[RPBE-D3//r2SCAN+rVV10] AlMe2Cl adsorbed on α-cristobalite SiO2(101) with 4.9 single silanols per nm², molecularly adsorbed at 0.61 per nm² (remark: the same calculation in r2SCAN+rVV10 missed its lab check; counts from the monomer, though the vapour can be largely dimers): adsorption energy (negative if bound) = -1.13 eV
[RPBE-D3//r2SCAN+rVV10] CoCp2 adsorbed on amorphous HfO2 with 6.7 OH per nm², molecularly adsorbed at 0.84 per nm² (remark: not checked against measurements; one small patch, and a learned potential made the glass): adsorption energy (negative if bound) = -1.09 eV
[optB88-vdW//rev-vdW-DF2] SiHF3 adsorbed on Mo(321) (remark: the same calculation in rev-vdW-DF2 missed its lab check; some starts fell apart, so it may be short-lived): adsorption energy (negative if bound) = -0.43 eV, formation energy (against HF(g), SiH4(g) and H2(g)) = -4.50 eV
[ωB97M-V//r2SCAN+rVV10] HfCl4 on β-Si3N4(0001) with 6.0 Cl and 6.0 NH per nm², molecularly adsorbed at 0.67 per nm² (remark: not checked against measurements): adsorption energy (negative if bound) = -0.38 eV